Calculated properties

r²SCAN predicts that Ni1 O4 Rb1 Sn1 (P2_1/m) has a ΔEf of -1.55 eV/atom. r2SCAN+U predicts that FeGaAs2O8 (P2/m) has a mass density of 5.76 g/cm³ and an energy above the convex hull of competing phases of 40 meV atom⁻¹.